1. InSe₃ [P1, No. 1]: r2SCAN and r2SCAN+rVV10 refractive indices for light polarised (at θ = 83° from z and φ = −29° from x) 2.655, refractive indices for light polarised (at θ = 77° from z and φ = −121° from x) 2.785, refractive indices for light polarised (at θ = 15° from z and φ = 89° from x) 3.080
2. Sr₂Zn₂O₂SeS [P3m1, No. 156]: r2SCAN refractive indices for light polarised (across c) 2.210, refractive indices for light polarised (along c) 2.004
3. CuAlP2S6 [R3]: r2SCAN and r2SCAN+rVV10 refractive indices for light polarised (across c) 2.695, refractive indices for light polarised (along c) 2.064
4. K₂SnO₂ [P2₁2₁2₁, No. 19]: r2SCAN refractive indices for light polarised (along a) 1.877, refractive indices for light polarised (along b) 1.898, refractive indices for light polarised (along c) 1.849
5. SrSnN₂ [I-42d, No. 122]: r2SCAN refractive indices for light polarised (across c) 2.438, refractive indices for light polarised (along c) 2.378
6. Na₅Ho₄Si₄O₁₆F [I-4, No. 82]: r2SCAN refractive indices for light polarised (across c) 1.716, refractive indices for light polarised (along c) 1.730
7. SiSe2 [I-42d]: r2SCAN and r2SCAN+rVV10 refractive indices for light polarised (across c) 2.438, refractive indices for light polarised (along c) 2.459
8. CaNiO₃ [P6₃mc, No. 186]: r2SCAN refractive indices for light polarised (across c) 2.194, refractive indices for light polarised (along c) 2.868